{"formula": "α-cristobalite SiO2(101) slab with 4.9 single Si–OH groups per square nanometer of surface", "case": "reaction O-Zr(NEtMe)3* + H2O + H2O → O-Zr(NEtMe)2(OH)* + HNEtMe + H2O (co-reactant's ligand exchange; following O-H* + Zr(NEtMe)4 → O-Zr(NEtMe)3* + HNEtMe; the grafted Zr is bonded to one O and one OH of the surface), lateral cell size 1.63 nm²", "xc": "r2SCAN+rVV10", "highest occupied level of the slab relative to the vacuum level before the reaction [eV]": -4.76, "vacuum-aligned lowest empty level of the slab before the surface reaction [eV]": -1.18}